DFT results

orthorhombic LaO8ScTa2 in No. 21; PBEsol (remark: doubtful: the cell and its end members may not have kept one structure); enthalpy of mixing ΔH_mix from the I-4m2 end members ScTaO4 and LaTaO4 11.45 meV per atom